{"formula": "c-[C(C(C)(CH3))CCC(CH)CHCH]* → c-[C(C(C)(CH3))CCC(C)CHCH]* + H* on Ru(0001)", "xc": "harmonic transition-state theory on rev-vdW-DF2", "remark": "this method missed its lab check on barriers", "lg(k_fwd/s⁻¹) at 200 °C": 8.6, "lg(k_fwd/s⁻¹) at 300 °C": 9.5, "lg(k_fwd/s⁻¹) at 400 °C": 10.1, "log10 k_b (s⁻¹ per site, unit coverages) at 300 °C": 8.0}
{"formula": "the reaction CH3C(CH)(CH3)NH2* + O* → CH3C(C)(CH3)NH2* + OH* on Mo(110)", "xc": "harmonic transition-state theory on RPBE//rev-vdW-DF2", "log10(k_f/s⁻¹) at 200 °C, per site at unit coverages": 0.3, "log10(k_f/s⁻¹) at 300 °C, per site at unit coverages": 2.6, "log10(k_f/s⁻¹) at 400 °C, per site at unit coverages": 4.2, "log10 k_b (s⁻¹ per site, unit coverages) at 300 °C": 7.6}